Computed values

With r²SCAN+rVV10, we obtain for Co3MoN4 in Pmn21, #31 a D(E) averaged from about 0.4 eV below to about 0.4 eV above EF of 0.549 states/eV per atom.

With HISS+SOC, we obtain for Ba2SrCa3Mg6 in C2/m, #12 a D(E) averaged from about 0.4 eV below to about 0.4 eV above EF of 0.748 states/eV per atom and an enthalpy of mixing ΔH_mix from the P4/mmm end members BaCaMg2 and SrCaMg2 of 0.240 meV/atom.

Calculations on Ca6MgCd3Ga2 in I4mm, #107 with r2SCAN yield a D(E) averaged from about 0.4 eV below to about 0.4 eV above EF of 0.551 states/eV per atom.

Calculations on TiSSe in P3m1 with AM05 yield a D(E) averaged from about 0.4 eV below to about 0.4 eV above EF of 0.512 states/eV per atom.

Calculations on Ta2NbCN2 in Ama2, #40 with r2SCAN yield a D(E) averaged from about 0.4 eV below to about 0.4 eV above EF of 0.224 states/eV per atom.

Calculations on ZrSc7Sb4 in I-42m, #121 with r2SCAN yield a D(E) averaged from about 0.4 eV below to about 0.4 eV above EF of 0.781 states/eV per atom, an ω_max(Γ) of the simulation cell of 279.6 1/cm and an enthalpy of mixing ΔH_mix from the P4/nmm end members Sc2Sb and Zr2Sb of -6.071 meV/atom.

Calculations on Sc6InGa2S3 in C2/m, #12 with r²SCAN+SOC yield a D(E) averaged from about 0.4 eV below to about 0.4 eV above EF of 0.418 states/eV per atom.

With MS2, we obtain for Sc3GaO in Pm-3m, #221 a D(E) averaged from about 0.4 eV below to about 0.4 eV above EF of 0.647 states/eV per atom.

With PBEsol, we obtain for TiS in P63/mmc a D(E) averaged from about 0.4 eV below to about 0.4 eV above EF of 0.550 states/eV per atom.

With r2SCAN, we obtain for ordered Zr0.5Ti1.5N in Imma, #74 a D(E) averaged from about 0.4 eV below to about 0.4 eV above EF of 0.487 states/eV per atom.

Calculations on IrGaO4 in I41md, #109 with rMS-RPBEl yield a D(E) averaged from about 0.4 eV below to about 0.4 eV above EF of 0.384 states/eV per atom.

Calculations on Mg3Hf4Zr2N3 in P-1, #2 with HISS yield a D(E) averaged from about 0.4 eV below to about 0.4 eV above EF of 0.361 states/eV per atom.

With SCAN, we obtain for Ta5MoN6 in P-62m, #189 a D(E) averaged from about 0.4 eV below to about 0.4 eV above EF of 0.233 states/eV per atom.

With PBEsol, we obtain for CrSe2 in Pa-3, #205 (in the unit cell of CrS2) a D(E) averaged from about 0.4 eV below to about 0.4 eV above EF of 0.399 states/eV per atom, a spin polarization near EF of -84.66 % and a max. atomic spin moment ms of 1.980 μ_B.

With HSE06, we obtain for Sc6N3SO2 in C2/m, #12 a D(E) averaged from about 0.4 eV below to about 0.4 eV above EF of 0.236 states/eV per atom, a Hill shear modulus of 124.2 GPa, a Hill Young's modulus EH of 301.6 GPa, an ω_max(Γ) of the simulation cell of 583.1 1/cm, an enthalpy of mixing ΔH_mix from the R-3m end members Sc2NO and Sc2NS of 81.14 meV/atom and a Hill-averaged Poisson ratio of 0.214.

Calculations on In3AlP2Sb2 in Pm, #6 with optB88-vdW yield a D(E) averaged from about 0.4 eV below to about 0.4 eV above EF of 0.029 states/eV per atom.

Calculations on SnSi4Ge2C3 in Cm, #8 with r²SCAN+SOC yield a D(E) averaged from about 0.4 eV below to about 0.4 eV above EF of 0.072 states/eV per atom and an enthalpy of mixing ΔH_mix from the Imm2 end members SnSi4Ge5 and SnSi4C5 of 310.6 meV/atom.

Calculations on Ir2RhTe3S6 in C2/m, #12 with PBEsol yield a D(E) averaged from about 0.4 eV below to about 0.4 eV above EF of 0.313 states/eV per atom, a Hill shear modulus of 11.32 GPa, a Hill Young's modulus EH of 32.77 GPa, an ω_max(Γ) of the simulation cell of 383.9 1/cm, a Hill-averaged Poisson ratio of 0.447 and a polycrystalline P-wave velocity of 4.098 km s⁻¹.

Calculations on RhPt5 in P2/m, #10 with r²SCAN+D3(BJ)-ATM yield a D(E) averaged from about 0.4 eV below to about 0.4 eV above EF of 1.499 states/eV per atom.

With LDA, we obtain for Sr2SnGe2 in P2/m, #10 a D(E) averaged from about 0.4 eV below to about 0.4 eV above EF of 0.384 states/eV per atom.

Calculations on BaPdZnSi in R3m, #160 with LDA yield a D(E) averaged from about 0.4 eV below to about 0.4 eV above EF of 0.564 states/eV per atom.

Calculations on Zr2S in Cmcm, #63 with MS1 yield a D(E) averaged from about 0.4 eV below to about 0.4 eV above EF of 0.479 states/eV per atom.

Calculations on WMoSi4C6 in P3m1, #156 with PBEsol yield a D(E) averaged from about 0.4 eV below to about 0.4 eV above EF of 0.318 states/eV per atom, a Hill shear modulus of 130.4 GPa, a Hill Young's modulus EH of 328.7 GPa, a single-crystal elastic constant C11 of 435.7 GPa, a single-crystal elastic constant C12 of 135.1 GPa and a single-crystal elastic constant C13 of 107.5 GPa.

With MGGAC, we obtain for Ge2MnTe4 in C2/m a D(E) averaged from about 0.4 eV below to about 0.4 eV above EF of 0.350 states/eV per atom, a spin polarization near EF of 7.59 % and a max. atomic spin moment ms of 4.134 μ_B.